Task: estimate the revPBE result for YSc3InN5 (Cmmm) (remark: doubtful: it includes the strain energy of another functional's geometry).
Answer: energy relative to the ordered I4mm structure 5.225 meV atom⁻¹

Q: What does PET-MAD-S 1.6 (machine-learned potential) give for Cd6S5Se (P3m1)?
A: The bulk elastic modulus is 59 GPa.